DFT results

DD-r2SCAN gives the B_Si-H_i complex in beta-Si3N4 (lowest-energy configuration for each charge state) (remark: the pair may not be bound; not checked against measurements) a (0/2−) defect level above the top of the valence band of 4.66 eV, a d(ET − EV)/dp, 0/-2 level of 3 meV/GPa and a pressure dependence of the (0/-2) level depth below EC, d(EC − ET)/dP of 11 meV/GPa.
r2SCAN+rVV10 gives the reaction O-GaMe2* + N2O → O-GaMe(OMe)* + N2 (oxidant's insertion; following O-H* + GaMe3 → O-GaMe2* + CH4; the grafted Ga is bonded to one O and one OH of the surface) on hydroxylated (010) surface of β-Ga2O3 with terminal and bridging OH densities of 5.8 and 5.8 nm⁻², respectively (in-plane supercell area 1.37 nm²) a ZPE correction to the activation barrier, relative to the adsorbed state of -0.10 eV, a ZPE(TS) − ZPE(separated reactants) of -0.08 eV, a change in zero-point energy on adsorption, before reaction of 0.03 eV and a ZPE(separated products) − ZPE(separated reactants) of 0.00 eV.
DFT (r2SCAN) predicts that an O atom (bonded to 2 In and 1 Zn at 2.05 to 2.22 Å) in amorphous mixed oxide of indium, gallium and zinc in the atomic proportions 1:3:2 (quenched sample no. 7, free of defects) (remark: such values missed their lab check; a learned potential made the glass) has a ¹⁷O quadrupolar coupling constant C_Q of 5.32 MHz and an EFG asymmetry parameter η of 0.59.
CCSD(T)//ωB97X-D3(BJ) gives the gas-phase ligand exchange Pt(CH2CHCH2)2 + AlCl3 → Pt(CH2CHCH2)Cl + Al(CH2CHCH2)Cl2 (remark: not checked against measurements) a ΔHr(T = 298 K) of 123.5 kJ mol⁻¹.
r2SCAN ΔSCF gives the nearest metal to an H on metal at interstitial H (charge -1) in amorphous Ga-Zn-O with Ga:Zn = 5:1 (remark: not checked against measurements; a learned potential made the glass; without the cell's charged background, about 0.2 eV higher per unit of positive charge; some sites include a lasting rearrangement of the glass; most sites probably have a lower form) an avg. ΔBE(Ga 2p) (7 Ga sites, vs. mean Ga BE of the defect-free film) of -0.24 eV, a Ga 2p XPS binding-energy shift from the element's average in the defect-free film (lowest of 7 sites occupied by Ga) of -0.66 eV, an Eb(Ga 2p, highest of 7 Ga sites) − Eb(Ga 2p, defect-free film mean) of 0.18 eV, a mean core-level binding-energy shift ΔEB of Ga 2p (3 sites bonded to 3 O and 1 H, zero at the Ga average of the defect-free film) of -0.02 eV and a mean core-level binding-energy shift ΔEB of Ga 2p (3 sites bonded to 4 O and 1 H, zero at the Ga average of the defect-free film) of -0.41 eV.
a collision-limit estimate on PBE0-D3(BJ) gives the gas-phase reaction TiI(NMe2)3 → Ti(NMe2)3 + I (remark: not checked against measurements) a common logarithm of an upper bound on the high-pressure-limit rate constant in s⁻¹ at 200 °C of -19.9, a common logarithm of an upper bound on the high-pressure-limit rate constant in s⁻¹ at 300 °C of -13.4 and a common logarithm of an upper bound on the high-pressure-limit rate constant in s⁻¹ at 400 °C of -8.9.
r2SCAN+rVV10 gives wz-Zn0.67Mg0.33O with Y and compensating vacancies on 4.17% and 2.08% of the cation lattice sites, respectively (stress-free, single Zn29Mg16Y2O48 special quasirandom structure, collective polarization reversal through the hexagonal-BN-like intermediate) (remark: this method missed its lab check; real films switch at far lower fields) an Ec,int from the path's maximum slope, forward direction of 8.0 MV/cm and an intrinsic coercive field for backward switching, from the steepest slope of the energy path of 7.2 MV/cm.
rev-vdW-DF2//r2SCAN+rVV10 predicts that InMe3 adsorbed on hydroxylated monoclinic HfO2(001), with 7.6 bridging OH per nm² (adsorbed as the whole molecule, 0.95 per square nanometre) (remark: not checked against measurements) has an adsorption energy E_ads (negative = exothermic) of -0.90 eV.